Within DFT (PBEsol), the (111) surface of Cs2HfCl6 (Fm-3m) (11.9 Å film) is found to have an ionization potential (IP) of 6.8 eV.
Within r2SCAN meta-GGA, H_O in beta-cristobalite SiO2 (I-42d, no. 122) (1 of 16 replaced) is found to have a net spin magnetisation per cell of 1 Bohr magnetons and a largest on-site spin moment of 0.203 Bohr magnetons.
The (110) surface of L10 PtZn (P4/mmm) (8.1 Å film) was studied in DFT-LDA (remark: doubtful: it includes the strain energy of another functional's geometry), where its γ_surf equals 2.3 J m-2.
monoclinic CdZnGa4O8 (C2/m, no. 12) was studied in DFT (PBE), where its mean bond length at the Ga site for 4-fold coordination equals 1.972 Å.
The (001) surface of rock-salt ScBi (Fm-3m) (5.9 Å film) was studied in DFT (PBEsol), where its ⟨dNN⟩ equals 2.962 Å, its slab thickness d between the centres of the outermost atoms equals 3.440 Å and its min. internuclear distance equals 2.962 Å.
The (010) surface of NaBiS2 (Fdd2) (8.7 Å film) was studied in DFT (PBEsol), where its ionization potential (IP) equals 4.8 eV.
Within DFT (PBEsol), a (100) slab of tetragonal Pb2SnSe3 (I4/mmm, no. 139) (8.6 Å thick film) is found to have an electron affinity of 3.9 eV.
Within PET-OMat-S (machine-learned potential), a neutral Rh interstitial in BaSrRh4Ge4 (C2/m) (30-atom cell, from the pure elements) is found to have a formation enthalpy of 1.2 eV.